First-principles data

Sr2Pt3AgGa4 (P-4m2) | r²SCAN | real part ε$_{1}$ of the complex permittivity for 633 nm light -10 | Im(ε) at 633 nm 15
Nb2NiSeS4 (Cmcm) | r2SCAN+rVV10 | real part ε$_{1}$ of the complex permittivity for 633 nm light 4.3 | Im(ε) at 633 nm 14
SrCa3Cu (Pm-3m) | r²SCAN | real part ε$_{1}$ of the complex permittivity for 633 nm light -8.6 | Im(ε) at 633 nm 7.0
Co2 Ga1 Ni9 (#123) | r²SCAN | real part ε$_{1}$ of the complex permittivity for 633 nm light -13 | Im(ε) at 633 nm 24